Compound & Space group & System & Theory & Electronic density of states near the Fermi level (within about 0.4 eV) [states/eV per atom] \\
\hline
hexagonal InNbTaC & P-6m2 & tungsten-on-tantalum substitution, 1 in 8 & PBEsol & 0.422 \\
tetragonal AuPd6Pt & P4/mmm & - & r2SCAN+SOC & 1.426 \\
monoclinic SnIn2Pd2RhY3 & Cm & neutral vacancy on the yttrium sublattice (site 2 of 2), 27-atom cell & MGGAC & 0.627 \\
tetragonal RuLaGe3 & I4mm & neutral vacancy on the lanthanum sublattice, 25-atom cell & r²SCAN & 0.465 \\